- Bi1 Cu1 In1 Zr1 (100) [#129], film 4.2 angstroms in thickness: WC (remark: doubtful: it includes the strain energy of another functional's geometry) surface energy 0.79 J/m2
- Co1 Ni1 Pt2 Si2 [#160]: DFT-PBE formation energy -0.51 eV/atom